Computed values

Crystal & Case & Method & Remark & ¹⁷O quadrupolar coupling constant C_Q [MHz] \\
\hline
amorphous Ga-Zn oxide (Ga:Zn = 2:1) & O atom (bonded to 3 Ga; 3.24 Å from the defect) at interstitial H (charge -1; as a hydroxyl; nearest metals Ga at 2.5 Å, Ga at 2.7 Å, Ga at 3.1 Å, Ga at 3.3 Å and Ga at 3.3 Å) & LAK on r²SCAN geometries & such values missed their lab check; a learned potential made the glass; metals trap two of the electrons; includes a lasting rearrangement of the glass & 5.48 \\